Relaxed structures from a DFT study of a vacancy of Sb next to interstitial H in GaSb (F-43m)

They can include metastable forms and reference structures, such as a clean host or a free molecule. Learned potentials proposed many of the starting structures, and made any amorphous part.

A periodic cell (Ga128HSb127), relaxed in DD-r2SCAN (6.5% exact exchange):
256
Lattice="-12.2438 12.2438 12.2438 12.2438 -12.2438 12.2438 12.2438 12.2438 -12.2438" pbc="T T T"
Ga 9.178 9.201 -9.17
Ga 12.228 12.255 -9.166
Ga 9.174 15.299 -9.172
Sb 10.707 7.669 -7.644
Sb 7.636 10.722 -7.635
Sb 10.679 13.768 -7.618
Sb 7.645 16.828 -7.639
Ga 9.188 6.119 -6.12
Ga 15.317 6.168 -6.097
Ga 6.112 9.192 -6.099
Ga 12.235 9.2 -6.109
Ga 9.126 12.253 -6.063
Ga 6.113 15.3 -6.097
Sb 16.833 4.602 -4.591
Sb 7.65 7.651 -4.588
Sb 13.771 7.678 -4.575
Sb 4.574 10.723 -4.555
Sb 10.695 10.723 -4.573
Sb 4.58 16.813 -4.553
Sb 7.564 13.761 -4.5
Ga 6.121 6.119 -3.058
Ga 12.238 6.114 -3.08
Ga 3.054 9.184 -3.033
Ga 9.159 9.193 -3.049
Ga 12.234 12.25 -3.047
Ga 3.084 15.239 -3.004
Ga 9.156 15.304 -3.047
Ga 5.97 12.272 -2.903
Sb 1.536 4.577 -1.533
Sb 7.66 4.585 -1.543
Sb 13.771 4.594 -1.539
Sb 19.88 4.572 -1.533
Sb 4.583 7.642 -1.521
Sb 10.704 7.649 -1.539
Sb 1.501 10.688 -1.481
Sb 7.618 10.724 -1.508
Sb 10.698 13.777 -1.521
Sb 7.613 16.811 -1.512
Sb 1.587 16.885 -1.545
Sb 4.324 13.684 -1.252
Ga 21.416 0.007 -0.002
Ga 18.348 3.049 -0.004
Ga 6.13 3.057 -0.011
Ga 12.241 3.066 -0.006
Ga 3.051 6.113 0.009
Ga 9.168 6.131 -0.003
Ga 15.301 6.12 -0.002
Ga 6.072 9.207 0.012
Ga 12.236 9.178 -0.003
Ga 9.161 12.25 0.013
Ga 6.042 15.281 0.009
Ga 3.094 18.408 0.042
Ga 0.002 21.455 0.003
Ga 2.509 12.215 0.504
Sb 4.6 -1.516 1.526
Sb 10.725 -1.522 1.527
Sb 16.829 -1.528 1.532
Sb 22.948 -1.515 1.536
Sb 1.53 1.528 1.531
Sb 7.662 1.532 1.525
Sb 13.776 1.538 1.528
Sb 19.886 1.531 1.534
Sb -1.534 4.577 1.537
Sb 4.595 4.579 1.526
Sb 10.708 4.598 1.528
Sb 16.836 4.594 1.531
Sb 1.528 7.651 1.529
Sb 7.626 7.664 1.53
Sb 13.772 7.652 1.53
Sb -1.482 10.688 1.502
Sb 10.703 10.71 1.525
Sb 7.621 13.778 1.534
Sb 1.534 19.934 1.535
Sb 4.516 10.728 1.558
Sb -1.546 16.885 1.588
Sb 4.623 16.888 1.564
H 2.09 14.595 2.091
Ga 0.503 12.215 2.51
Ga 3.042 15.388 3.043
Ga 3.069 -3.033 3.07
Ga 9.199 -3.045 3.062
Ga 6.132 0.008 3.061
Ga 12.258 0 3.062
Ga 18.356 0.003 3.067
Ga 3.063 3.057 3.064
Ga 9.196 3.053 3.061
Ga 15.307 3.064 3.064
Ga 0.008 6.113 3.052
Ga 6.134 6.097 3.059
Ga 12.241 6.124 3.061
Ga 3.101 9.126 3.102
Ga -3.034 9.184 3.055
Ga 9.167 9.186 3.058
Ga 15.306 9.174 3.068
Ga 6.083 12.247 3.063
Ga 12.237 12.24 3.052
Ga -3.005 15.239 3.085
Ga 9.166 15.305 3.052
Ga 0.042 18.408 3.095
Sb -1.253 13.684 4.325
Sb 1.557 10.728 4.517
Sb 4.6 -4.561 4.601
Sb 10.716 -4.59 4.591
Sb 16.845 -4.596 4.601
Sb 1.525 -1.516 4.601
Sb 7.661 -1.521 4.593
Sb 13.781 -1.536 4.596
Sb 4.596 1.529 4.596
Sb 10.727 1.527 4.595
Sb 16.829 1.533 4.602
Sb 1.525 4.579 4.596
Sb 7.667 4.577 4.594
Sb 13.777 4.596 4.595
Sb -1.522 7.642 4.584
Sb 4.613 7.597 4.614
Sb 10.708 7.657 4.587
Sb -4.556 10.723 4.575
Sb 7.631 10.716 4.583
Sb 4.558 13.813 4.559
Sb 10.702 13.769 4.577
Sb -4.555 16.813 4.581
Sb 1.563 16.888 4.624
Ga -2.904 12.272 5.971
Ga 0.009 15.281 6.043
Ga 9.184 -6.122 6.121
Ga 15.308 -6.122 6.129
Ga 12.249 -3.068 6.124
Ga 6.128 -3.042 6.129
Ga 3.06 0.008 6.133
Ga 9.194 0 6.126
Ga 15.302 -0.004 6.133
Ga -0.011 3.057 6.131
Ga 6.126 3.061 6.127
Ga 12.254 3.06 6.126
Ga -3.059 6.119 6.122
Ga 3.059 6.097 6.135
Ga 9.182 6.126 6.121
Ga 15.311 6.11 6.141
Ga -6.099 9.192 6.113
Ga 0.011 9.207 6.073
Ga 6.118 9.175 6.119
Ga 12.236 9.191 6.115
Ga 3.062 12.247 6.083
Ga 9.166 12.246 6.11
Ga -6.098 15.3 6.114
Ga 6.101 15.314 6.102
Sb 7.648 -4.593 7.648
Sb 1.529 7.664 7.627
Sb 13.784 7.67 7.647
Sb -7.636 10.722 7.637
Sb -1.509 10.724 7.619
Sb 4.583 10.716 7.632
Sb 10.706 10.723 7.644
Sb -4.501 13.761 7.565
Sb 1.533 13.778 7.621
Sb 7.635 13.78 7.635
Sb -7.64 16.828 7.646
Sb -1.512 16.811 7.614
Sb 13.773 -4.594 7.666
Sb 4.592 -1.521 7.662
Sb 10.711 -1.542 7.655
Sb 1.524 1.532 7.663
Sb 7.657 1.526 7.658
Sb 13.774 1.529 7.666
Sb -1.544 4.585 7.661
Sb 4.593 4.578 7.667
Sb 10.723 4.597 7.654
Sb -4.589 7.651 7.651
Sb 7.653 7.654 7.654
Ga -6.064 12.253 9.127
Ga 12.245 -6.157 9.165
Ga 6.12 -6.122 9.185
Ga 9.182 -3.08 9.183
Ga 3.061 -3.046 9.199
Ga 6.125 0 9.195
Ga 12.274 -0.042 9.178
Ga 3.06 3.053 9.197
Ga 9.177 3.079 9.178
Ga -6.121 6.119 9.189
Ga -0.004 6.131 9.169
Ga 6.121 6.126 9.183
Ga 12.233 6.157 9.174
Ga -9.171 9.201 9.179
Ga -3.049 9.193 9.16
Ga 3.057 9.186 9.168
Ga 9.175 9.198 9.176
Ga 6.109 12.246 9.167
Ga 0.012 12.25 9.162
Ga -9.173 15.299 9.175
Ga -3.048 15.304 9.157
Ga 3.051 15.305 9.167
Ga 9.171 15.299 9.172
Sb 10.683 -4.664 10.684
Sb 4.591 -4.59 10.716
Sb 1.526 -1.522 10.726
Sb 7.654 -1.542 10.712
Sb 4.594 1.527 10.728
Sb 10.698 1.475 10.699
Sb 1.527 4.598 10.709
Sb 7.653 4.597 10.723
Sb -1.54 7.649 10.704
Sb -7.644 7.669 10.708
Sb 4.587 7.657 10.708
Sb 10.714 7.68 10.715
Sb -4.574 10.723 10.696
Sb 1.525 10.71 10.704
Sb 7.643 10.723 10.707
Sb -7.619 13.768 10.68
Sb -1.522 13.777 10.699
Sb 4.576 13.769 10.703
Sb 10.706 13.774 10.707
Ga 11.993 3.333 11.994
Ga 12.24 -9.189 12.241
Ga 9.164 -6.157 12.246
Ga 6.123 -3.068 12.25
Ga 12.191 -3.136 12.192
Ga -0.007 3.066 12.241
Ga -3.081 6.114 12.239
Ga 3.06 6.123 12.242
Ga 9.172 6.157 12.234
Ga -6.11 9.2 12.236
Ga -0.004 9.178 12.237
Ga 6.114 9.191 12.237
Ga -3.048 12.25 12.235
Ga 3.052 12.24 12.238
Ga -9.167 12.255 12.229
Ga 3.061 -0.001 12.259
Ga 9.177 -0.042 12.274
Ga 6.125 3.06 12.255
Sb 7.665 -4.594 13.774
Sb 4.595 -1.536 13.782
Sb 1.527 1.538 13.777
Sb 7.665 1.529 13.775
Sb -1.539 4.594 13.772
Sb 4.594 4.596 13.778
Sb -4.575 7.679 13.772
Sb 1.529 7.652 13.773
Sb 7.646 7.67 13.785
Ga 6.128 -6.122 15.309
Ga 6.132 -0.004 15.303
Ga 3.063 3.064 15.308
Ga -0.003 6.12 15.302
Ga 6.14 6.11 15.312
Ga -6.098 6.168 15.318
Ga 3.067 9.174 15.307
Sb 4.6 -4.596 16.846
Sb 1.531 -1.528 16.83
Sb 4.602 1.533 16.83
Sb -4.592 4.602 16.834
Sb 1.53 4.594 16.836
Ga -0.005 3.049 18.349
Ga 3.066 0.003 18.357
Sb 1.533 1.531 19.886
Sb -1.534 4.572 19.88
Ga -0.003 0.007 21.417
Sb 1.535 -1.515 22.949

A periodic cell (Ga128HSb127, charge +2), relaxed in r2SCAN:
256
Lattice="-12.2643 12.2643 12.2643 12.2643 -12.2643 12.2643 12.2643 12.2643 -12.2643" pbc="T T T"
Sb 10.726 10.728 -10.728
Ga 9.194 9.196 -9.196
Ga 12.254 12.256 -9.189
Ga 9.196 15.327 -9.195
Sb 10.731 7.666 -7.666
Sb 16.859 7.662 -7.661
Sb 7.665 10.729 -7.663
Sb 13.793 10.728 -7.661
Sb 10.726 13.795 -7.662
Sb 7.664 16.861 -7.664
Ga 15.326 6.128 -6.128
Ga 12.259 9.195 -6.128
Ga 9.194 12.263 -6.129
Ga 6.136 15.331 -6.127
Sb 16.864 4.599 -4.599
Sb 7.669 7.671 -4.605
Sb 13.796 7.665 -4.598
Sb 4.598 10.732 -4.597
Sb 10.731 10.732 -4.599
Sb 7.665 13.797 -4.598
Sb 4.599 16.862 -4.595
Ga 21.458 3.066 -3.064
Ga 12.264 6.133 -3.067
Ga 6.107 6.155 -3.089
Ga 9.194 9.207 -3.066
Ga 15.326 9.195 -3.061
Ga 6.129 12.27 -3.068
Ga 3.068 15.336 -3.058
Ga 9.197 15.326 -3.064
Ga 6.131 18.391 -3.059
Ga 3.063 21.46 -3.057
Sb 10.755 1.575 -1.557
Sb 7.707 4.623 -1.557
Sb 22.988 1.531 -1.532
Sb 13.806 4.605 -1.539
Sb 4.593 7.674 -1.532
Sb 10.737 7.674 -1.539
Sb 1.529 10.732 -1.531
Sb 7.664 10.739 -1.535
Sb 4.598 13.797 -1.531
Sb 1.531 16.862 -1.527
Sb 7.663 16.857 -1.532
Sb 4.592 19.921 -1.531
Ga 5.841 3.333 -0.267
Ga 3.038 -0.033 0.038
Ga 21.461 -0.003 0.004
Ga 12.316 3.056 0.01
Ga 18.401 3.066 0
Ga 15.338 6.133 0.004
Ga 3.035 6.155 -0.018
Ga 9.188 6.184 0.01
Ga 6.121 9.221 -0.009
Ga 12.264 9.207 0.004
Ga 3.06 12.268 -0.001
Ga 9.198 12.269 0
Ga -0.003 15.33 0.005
Ga 6.129 15.329 0.004
Ga 3.061 18.393 0.009
Ga -0.004 21.458 0.009
Sb 1.515 1.53 1.536
Sb 13.835 1.531 1.535
Sb 19.929 1.532 1.534
Sb 10.755 4.623 1.491
Sb 16.871 4.602 1.534
Sb 1.52 7.673 1.541
Sb 7.663 7.703 1.535
Sb 13.803 7.671 1.528
Sb -1.536 10.73 1.534
Sb 4.593 10.739 1.535
Sb 10.733 10.739 1.534
Sb 1.531 13.798 1.534
Sb 7.664 13.798 1.534
Sb -1.531 16.867 1.535
Sb 4.595 16.859 1.536
Sb 1.54 19.937 1.539
Sb 10.757 -1.577 1.59
Sb 4.618 -1.513 1.561
Sb 4.554 4.625 1.59
H 7.117 0.986 2.081
Ga 6.2 0.069 2.998
Ga 3.071 -3.06 3.077
Ga 9.16 -3.094 3.1
Ga 12.31 0.009 3.058
Ga 18.399 -0.001 3.067
Ga 3.037 3.028 3.1
Ga 15.352 3.075 3.077
Ga -0.006 6.126 3.066
Ga 6.14 6.178 3.057
Ga 12.287 6.155 3.091
Ga 3.065 9.202 3.064
Ga 9.207 9.221 3.077
Ga 0.001 12.262 3.061
Ga 6.13 12.267 3.067
Ga 3.063 15.327 3.068
Ga 9.194 15.329 3.069
Ga 0.003 18.4 3.068
Ga 6.123 18.386 3.075
Ga 9.464 3.333 3.357
Sb 10.729 -4.607 4.606
Sb 16.863 -4.601 4.599
Sb 7.637 -1.513 4.58
Sb 13.801 -1.541 4.607
Sb 4.618 1.506 4.58
Sb 10.757 1.476 4.644
Sb 16.87 1.531 4.605
Sb 1.524 4.597 4.606
Sb 7.607 4.625 4.644
Sb 13.806 4.599 4.605
Sb -1.536 7.662 4.598
Sb 4.591 7.67 4.607
Sb 10.73 7.674 4.605
Sb 1.531 10.731 4.599
Sb 7.663 10.739 4.605
Sb -1.531 13.797 4.591
Sb 4.597 13.798 4.601
Sb 10.729 13.796 4.6
Sb 1.533 16.864 4.599
Sb 7.662 16.859 4.603
Ga 9.189 -6.136 6.137
Ga 15.319 -6.126 6.125
Ga 6.121 -3.06 6.126
Ga 12.255 -3.068 6.135
Ga 18.388 -3.063 6.129
Ga 3.071 -0.011 6.126
Ga 15.333 0.002 6.133
Ga -0.004 3.057 6.137
Ga -3.061 6.124 6.129
Ga 3.063 6.123 6.134
Ga 15.337 6.138 6.143
Ga -6.131 9.197 6.129
Ga 0.006 9.188 6.125
Ga 6.134 9.202 6.133
Ga 12.27 9.206 6.143
Ga -3.058 12.253 6.11
Ga 3.069 12.257 6.129
Ga 9.199 12.268 6.138
Ga 0 15.327 6.124
Ga 6.13 15.327 6.135
Ga -3.071 18.397 6.124
Ga 9.16 -0.033 6.16
Ga 6.098 3.028 6.16
Ga 12.286 3.084 6.163
Ga 9.215 6.155 6.163
Sb -4.602 13.795 7.627
Sb 10.725 -7.667 7.667
Sb 7.659 -4.592 7.658
Sb 13.793 -4.598 7.665
Sb 4.595 -1.537 7.669
Sb 10.729 -1.54 7.674
Sb 1.54 1.528 7.658
Sb 7.662 1.53 7.683
Sb 13.804 1.525 7.678
Sb -1.535 4.594 7.667
Sb 4.592 4.597 7.674
Sb 10.73 4.599 7.681
Sb -4.608 7.653 7.658
Sb 1.533 7.661 7.665
Sb 7.657 7.673 7.678
Sb 13.797 7.666 7.67
Sb -1.534 10.725 7.656
Sb 4.599 10.731 7.667
Sb 10.729 10.732 7.669
Sb 1.539 13.802 7.659
Sb 7.664 13.798 7.667
Sb -1.528 16.869 7.656
Ga -3.076 15.321 9.146
Ga 6.13 -6.129 9.195
Ga 12.252 -6.126 9.193
Ga 9.189 -3.071 9.202
Ga 15.319 -3.059 9.192
Ga 0.003 -0.002 9.195
Ga 6.123 -0.009 9.209
Ga 12.257 0 9.204
Ga 3.061 3.057 9.202
Ga 9.196 3.065 9.213
Ga 0.005 6.121 9.192
Ga 6.132 6.126 9.204
Ga 12.27 6.138 9.21
Ga -3.049 9.168 9.176
Ga 3.073 9.188 9.192
Ga 9.203 9.201 9.207
Ga 0.023 12.24 9.175
Ga -6.124 12.273 9.152
Ga 6.137 12.262 9.197
Ga 12.258 12.264 9.205
Ga 3.074 15.327 9.198
Sb 7.663 -7.662 10.728
Sb 13.781 -7.665 10.732
Sb 4.599 -4.599 10.731
Sb 10.725 -4.601 10.733
Sb 1.533 -1.532 10.731
Sb 7.662 -1.536 10.736
Sb -1.531 1.531 10.728
Sb 4.595 1.53 10.736
Sb 10.729 1.531 10.738
Sb 1.531 4.594 10.733
Sb 7.663 4.598 10.738
Sb -1.534 7.65 10.732
Sb 4.6 7.662 10.733
Sb 10.729 7.664 10.737
Sb -4.657 10.687 10.706
Sb 1.541 10.725 10.732
Sb 7.664 10.73 10.734
Sb 13.788 10.725 10.733
Sb -7.71 13.74 10.706
Sb 4.607 13.797 10.729
Ga -2.8 11.973 11.998
Ga 0.022 9.168 12.247
Ga 12.249 -9.2 12.266
Ga 9.193 -6.134 12.265
Ga 6.13 -3.069 12.268
Ga 12.255 -3.063 12.259
Ga 3.063 -0.002 12.268
Ga 9.194 -0.003 12.266
Ga -0.003 3.062 12.265
Ga 6.129 3.063 12.266
Ga -3.068 6.118 12.266
Ga 3.068 6.124 12.259
Ga 9.198 6.13 12.269
Ga -6.166 9.17 12.303
Ga 6.136 9.193 12.264
Ga 3.088 12.253 12.255
Sb 10.724 -7.666 13.799
Sb 7.664 -4.601 13.797
Sb 4.597 -1.535 13.797
Sb 1.531 1.533 13.797
Sb 7.664 1.532 13.797
Sb -1.535 4.592 13.799
Sb 4.598 4.597 13.798
Sb -4.603 7.647 13.801
Sb 1.54 7.653 13.805
Sb 7.665 7.664 13.798
Sb 4.606 10.726 13.8
Ga 6.137 -6.13 15.333
Ga 3.069 -3.063 15.338
Ga 9.199 -3.071 15.327
Ga 0.001 0.006 15.333
Ga 6.13 -0.001 15.328
Ga 3.06 3.067 15.327
Ga 9.198 3.066 15.326
Ga -0.007 6.127 15.331
Ga 6.129 6.134 15.325
Ga 3.069 9.197 15.329
Sb 4.599 -4.601 16.864
Sb 1.531 -1.532 16.864
Sb 7.662 -1.539 16.856
Sb 4.593 1.531 16.856
Sb 1.529 4.597 16.863
Sb 7.664 4.602 16.856
Ga 3.065 0.002 18.393
Ga -0.009 3.072 18.394
Ga 6.121 3.075 18.374
Sb 4.59 -1.541 19.925
Sb 1.52 1.525 19.922
Sb 4.593 4.599 19.921
Ga 3.035 3.084 21.44

A periodic cell (Ga128HSb127), relaxed in r2SCAN:
256
Lattice="-12.2643 12.2643 12.2643 12.2643 -12.2643 12.2643 12.2643 12.2643 -12.2643" pbc="T T T"
Ga 9.194 9.216 -9.186
Ga 12.249 12.275 -9.181
Ga 9.19 15.325 -9.188
Sb 10.726 7.681 -7.657
Sb 7.658 16.857 -7.652
Sb 7.65 10.74 -7.648
Sb 10.697 13.792 -7.631
Ga 9.203 6.129 -6.13
Ga 15.342 6.177 -6.107
Ga 6.123 9.207 -6.109
Ga 12.256 9.215 -6.12
Ga 9.142 12.273 -6.074
Ga 6.124 15.325 -6.108
Sb 16.861 4.609 -4.599
Sb 7.663 7.664 -4.596
Sb 13.794 7.691 -4.583
Sb 4.582 10.741 -4.563
Sb 10.714 10.741 -4.581
Sb 4.588 16.841 -4.562
Sb 7.578 13.785 -4.509
Ga 6.131 6.13 -3.063
Ga 12.259 6.124 -3.086
Ga 9.175 9.208 -3.054
Ga 12.255 12.27 -3.053
Ga 9.172 15.329 -3.053
Ga 3.059 9.2 -3.038
Ga 3.09 15.265 -3.009
Ga 5.982 12.293 -2.91
Sb 1.539 4.585 -1.535
Sb 7.673 4.593 -1.546
Sb 13.794 4.601 -1.541
Sb 19.913 4.58 -1.536
Sb 4.591 7.655 -1.524
Sb 10.722 7.661 -1.542
Sb 1.506 10.709 -1.483
Sb 7.631 10.742 -1.511
Sb 10.716 13.8 -1.524
Sb 7.626 16.839 -1.515
Sb 1.589 16.91 -1.547
Sb 4.334 13.707 -1.257
Ga 21.453 0.007 -0.002
Ga 6.14 3.063 -0.01
Ga 12.261 3.071 -0.006
Ga 18.379 3.054 -0.004
Ga 3.056 6.124 0.01
Ga 9.183 6.142 -0.003
Ga 15.327 6.13 -0.002
Ga 6.082 9.224 0.012
Ga 12.257 9.193 -0.003
Ga 9.177 12.271 0.013
Ga 6.052 15.306 0.009
Ga 3.099 18.437 0.042
Ga 0.002 21.49 0.003
Ga 2.514 12.247 0.502
Sb 4.608 -1.519 1.528
Sb 10.743 -1.524 1.529
Sb 16.858 -1.531 1.535
Sb 22.987 -1.518 1.538
Sb 1.533 1.531 1.534
Sb 7.675 1.535 1.528
Sb 13.799 1.54 1.531
Sb 19.919 1.534 1.536
Sb -1.536 4.585 1.54
Sb 4.602 4.587 1.528
Sb 10.726 4.606 1.53
Sb 16.864 4.602 1.533
Sb 1.531 7.667 1.532
Sb 7.639 7.677 1.533
Sb 13.795 7.665 1.533
Sb -1.484 10.709 1.507
Sb 10.721 10.728 1.528
Sb 7.633 13.801 1.536
Sb 1.537 19.966 1.537
Sb 4.522 10.749 1.558
Sb -1.548 16.91 1.59
Sb 4.63 16.914 1.567
H 2.095 14.615 2.095
Ga 0.501 12.247 2.515
Ga 3.047 15.411 3.048
Ga 9.214 -3.051 3.067
Ga 3.074 -3.039 3.075
Ga 6.142 0.008 3.066
Ga 12.279 -0.001 3.067
Ga 18.387 0.003 3.072
Ga 3.068 3.062 3.069
Ga 9.211 3.059 3.066
Ga 15.333 3.069 3.069
Ga 0.009 6.124 3.057
Ga 6.144 6.108 3.065
Ga 12.262 6.134 3.066
Ga 3.105 9.145 3.106
Ga -3.039 9.2 3.06
Ga 9.183 9.202 3.064
Ga 15.332 9.189 3.073
Ga 6.092 12.267 3.067
Ga 12.257 12.26 3.058
Ga -3.01 15.265 3.091
Ga 9.181 15.33 3.057
Ga 0.041 18.437 3.099
Sb -1.258 13.707 4.334
Sb 1.557 10.749 4.523
Sb 4.607 -4.569 4.608
Sb 10.733 -4.598 4.599
Sb 16.873 -4.603 4.608
Sb 1.528 -1.519 4.609
Sb 7.674 -1.524 4.601
Sb 13.805 -1.539 4.603
Sb 4.603 1.532 4.604
Sb 10.745 1.53 4.603
Sb 16.857 1.535 4.61
Sb 1.528 4.587 4.603
Sb 7.679 4.586 4.602
Sb 13.8 4.604 4.603
Sb 4.62 7.611 4.62
Sb -1.525 7.655 4.592
Sb 10.726 7.669 4.595
Sb -4.564 10.741 4.583
Sb 7.644 10.734 4.591
Sb 4.566 13.836 4.567
Sb 10.72 13.792 4.585
Sb -4.563 16.841 4.589
Sb 1.566 16.914 4.631
Ga -2.911 12.292 5.983
Ga 9.2 -6.133 6.131
Ga 15.333 -6.132 6.139
Ga 12.269 -3.073 6.134
Ga 6.138 -3.047 6.14
Ga 3.065 0.008 6.143
Ga 9.209 0 6.136
Ga 15.327 -0.003 6.143
Ga -0.011 3.063 6.141
Ga 6.136 3.067 6.137
Ga 12.275 3.064 6.136
Ga -3.064 6.13 6.132
Ga 3.064 6.108 6.145
Ga 9.198 6.136 6.132
Ga -6.11 9.207 6.124
Ga 0.011 9.223 6.083
Ga 6.128 9.191 6.129
Ga 12.257 9.206 6.126
Ga 3.066 12.267 6.093
Ga 9.181 12.266 6.12
Ga -6.109 15.325 6.125
Ga 0.008 15.306 6.053
Ga 6.111 15.339 6.112
Ga 15.337 6.12 6.151
Sb 1.532 7.677 7.64
Sb -1.512 10.742 7.632
Sb 4.59 10.734 7.645
Sb -4.51 13.785 7.578
Sb 1.535 13.801 7.634
Sb 7.647 13.803 7.648
Sb -1.515 16.839 7.627
Sb 7.66 -4.601 7.661
Sb 13.796 -4.601 7.679
Sb 4.6 -1.524 7.675
Sb 10.729 -1.545 7.668
Sb 1.527 1.535 7.676
Sb 7.67 1.528 7.671
Sb 13.797 1.532 7.679
Sb -1.546 4.593 7.674
Sb 4.601 4.586 7.68
Sb 10.74 4.604 7.666
Sb -4.597 7.664 7.664
Sb 7.666 7.666 7.667
Sb 13.807 7.682 7.66
Sb -7.649 10.74 7.65
Sb 10.724 10.741 7.656
Sb -7.653 16.857 7.659
Ga -6.075 12.273 9.143
Ga 12.266 -6.167 9.181
Ga 6.13 -6.133 9.201
Ga 3.066 -3.051 9.215
Ga 9.197 -3.085 9.198
Ga 6.135 0 9.21
Ga 12.294 -0.043 9.194
Ga 3.065 3.059 9.212
Ga 9.193 3.084 9.194
Ga -6.131 6.129 9.204
Ga -0.004 6.142 9.184
Ga 6.131 6.136 9.198
Ga 12.253 6.165 9.19
Ga -9.186 9.216 9.195
Ga -3.055 9.208 9.176
Ga 3.063 9.202 9.184
Ga 9.19 9.213 9.191
Ga 0.013 12.271 9.177
Ga 6.12 12.266 9.182
Ga -9.189 15.325 9.19
Ga -3.054 15.329 9.173
Ga 3.056 15.33 9.182
Ga 9.186 15.324 9.187
Sb 10.702 -4.67 10.703
Sb 4.598 -4.598 10.734
Sb 1.528 -1.524 10.744
Sb 7.667 -1.545 10.73
Sb 4.602 1.53 10.746
Sb 10.716 1.477 10.717
Sb 1.529 4.606 10.727
Sb 7.666 4.604 10.741
Sb -7.657 7.681 10.726
Sb -1.543 7.661 10.722
Sb 4.594 7.669 10.726
Sb 10.732 7.693 10.733
Sb -4.582 10.741 10.715
Sb 1.527 10.728 10.722
Sb 7.656 10.741 10.725
Sb -7.632 13.792 10.698
Sb -1.525 13.8 10.717
Sb 4.584 13.792 10.721
Sb 10.724 13.797 10.725
Ga 12.021 3.328 12.022
Ga 12.211 -3.138 12.212
Ga -9.182 12.275 12.25
Ga 12.261 -9.204 12.262
Ga 9.18 -6.167 12.266
Ga 6.133 -3.073 12.27
Ga 3.066 -0.001 12.28
Ga 9.193 -0.043 12.295
Ga -0.007 3.071 12.262
Ga 6.136 3.065 12.276
Ga -3.086 6.124 12.26
Ga 3.066 6.134 12.263
Ga 9.189 6.165 12.254
Ga -6.121 9.215 12.257
Ga -0.004 9.193 12.258
Ga 6.125 9.206 12.257
Ga -3.054 12.27 12.256
Ga 3.057 12.26 12.258
Sb 7.678 -4.601 13.797
Sb 4.602 -1.539 13.805
Sb 1.53 1.54 13.8
Sb 7.678 1.532 13.798
Sb -1.542 4.601 13.795
Sb 4.602 4.604 13.801
Sb -4.583 7.691 13.795
Sb 1.532 7.665 13.796
Sb 7.659 7.682 13.808
Ga 6.138 -6.132 15.334
Ga 6.143 -0.003 15.328
Ga 3.068 3.069 15.334
Ga -0.003 6.131 15.328
Ga 6.15 6.12 15.338
Ga -6.108 6.177 15.343
Ga 3.072 9.189 15.332
Sb 4.607 -4.603 16.874
Sb 1.534 -1.531 16.859
Sb 4.609 1.535 16.858
Sb -4.6 4.609 16.862
Sb 1.532 4.602 16.865
Ga 3.071 0.003 18.388
Ga -0.005 3.054 18.38
Sb 1.535 1.534 19.92
Sb -1.536 4.58 19.914
Ga -0.003 0.007 21.453
Sb 1.537 -1.518 22.988
